* C$_{4}$F$_{6}$ in R$\bar{3}$m: LDA (remark: doubtful) effective mass of electrons 4.59 mₑ
* Ca$_{2}$AuO$_{2}$I in R$\bar{3}$m: MACE-MPA-0 (machine-learned potential) E$_{form}$ -2.0 eV/atom